First-principles data

[r²SCAN] Zn2Mo3O8 [P63mc]: shear modulus = 75 GPa, Young's modulus = 198 GPa
[HSE06] Lu3GeV7WO24 [P1]: calculated least direct gap = 2.59 eV, density = 6.10 g/cm³
[r²SCAN] Lu5W2N5 [I4/mmm], (110) slab: surface energy = 1.67 J/m²
[r²SCAN] K2CuVSe4 [Fddd]: formation energy = -1.05 eV per atom
[r²SCAN] Zr2W3Re [R-3m], (01-12) surface: surface energy = 3.35 J/m²
[r²SCAN] MgTa2B6 [R-3m]: magnetic moment = 0.00 μB per atom
[r²SCAN+rVV10] SiBrCl [Cmcm], (120) slab: surface energy = 0.04 J/m²
[r²SCAN] Ir2InGa [P4/mmm]: magnetic moment = 0.00 μB per atom
[r²SCAN] CsCl-type VFe: largest atomic moment = 2.46 μB, magnetisation = 0.37 T, size of the spin polarisation at Fermi level = 33 %; vs experiment: ordered moment 0.91 μB (for Fe, ordered alloy, average Fe moment), saturation moment per atom 0.49 μB (CuZn type, 0 K, ordered state)
[r²SCAN] TaNb11Si11B [P1], (2-12) slab: surface energy = 1.51 J/m²
[r²SCAN] NaNi34Zn23GaGe5 [Amm2]: magnetic moment = 0.00 μB per atom
[r²SCAN] ZnGeSe3 [P2221]: formation energy = -0.52 eV per atom
[r²SCAN] Sr3AlHO4 [I4/mcm]: bulk modulus = 93 GPa
[r²SCAN0] CsAg7Bi8F32 [P4/mmm]: magnetic moment = 0.00 μB per atom
[r²SCAN+rVV10] rock-salt niobium carbide [Fm-3m]: bulk modulus = 317 GPa; vs experiment: bulk modulus 300 GPa (ultrasonic)
[r²SCAN] LiCuAl2O4 [P-3m1], (01-13) slab: surface energy = 1.37 J/m²
[HSE06] CsIn2Te4 [P-1]: calculated least direct gap = 1.61 eV
[r²SCAN] BaCaH4 [Pnma], (001) slab (remark: perhaps lowered by a distortion): surface energy = 0.39 J/m²
[r²SCAN+rVV10] KRh4In5 [P4/nmm]: density = 7.52 g/cm³, cohesive energy = 4.14 eV/atom, states at Fermi level = 0.371 per eV per atom
[r²SCAN+rVV10] Cu10Al6TiTe16 [I-43m]: magnetic moment = 0.00 μB per atom
[r²SCAN] WBeSi10C12 [P-42m]: magnetic moment = 0.00 μB per atom
[r²SCAN] LuSc2SbO7 [Cmcm]: density = 6.41 g/cm³, energy above competing phases = 3 meV/atom, cohesive energy = 6.33 eV/atom
[r²SCAN+rVV10] Zn2GaPN4 [I-4]: bulk modulus = 204 GPa
[r²SCAN+rVV10] Mg5InAl9Te20 [I-4]: volume = 32.5 Å³ per atom
[r²SCAN] ZrTaO4 [P21/c] (remark: the magnetic order is undecided): largest atomic moment = 0.15 μB, magnetisation = 0.08 T, size of the spin polarisation at Fermi level = 31 %, lead of parallel spins over the best other order = 2 meV per magnetic atom
[r²SCAN+rVV10] Y6Al3O [Cmc21]: volume = 25.4 Å³ per atom
[band alignment (HSE06, as a correction to r²SCAN+U+rVV10)] La2NiHfO6 [P21/c], (010) slab, against: Si (remark: about 1.2 eV less on a face of like energy): barrier for holes from silicon by HSE06 at the most stable face = 1.04 eV, limiting barrier from silicon by HSE06 = 1.04 eV
[r²SCAN+rVV10] yttrium monosilicide [I41/amd], (001) slab: work function = 2.52 eV
[r²SCAN] Co10Ni3Si30 [R-3m]: energy above competing phases = 26 meV/atom, states at Fermi level = 0.23 per eV per atom
[r²SCAN] MoPt [Pmma], (101) surface: surface energy = 2.90 J/m²
[PBEsol] Li2Hf3N4 [R-3m]: formation energy = -1.53 eV per atom
[HSE06] SnTa4Nb4O21 [P2/c]: calculated least direct gap = 2.88 eV, calculated band gap with spin-orbit coupling = 2.76 eV